Computed values

Formula	Case	Method	Remark	Increase in I$_{IR}$ per cell, reported as one line of the same peak amplitude [km/mol]
(0001)-oriented α-Al$_2$O$_3$ with a hydroxylated surface (15.3 bridging OH sites/nm²)	gain peak (mostly the C-H stretch of CH bonded to two C and Ru) in the infrared difference spectrum (after less before, reacting groups only, field normal to the surface, 20 cm-1 line width) of the step O-H* + RuCp2 → O-Ru(C5H5)* + CpH, 1.4 nm² cell	r²SCAN+rVV10	not checked against measurements; the product may have lower forms	4.2
α-cristobalite SiO$_2$(101) slab bearing 4.9 single silanols (≡Si-OH) per square nanometer of surface	gain peak (mostly the antisymmetric deformation of CH3 bonded to C) in the infrared difference spectrum (after less before, reacting groups only, field normal to the surface, 20 cm-1 line width) of the step O-HfCl3* + tBuOH → O-HfCl2(OtBu)* + HCl (earlier: HfCl4 binds at O-H and loses Cl as HCl), 1.6 nm² cell	r²SCAN+rVV10	not checked against measurements; the product may have lower forms	5.7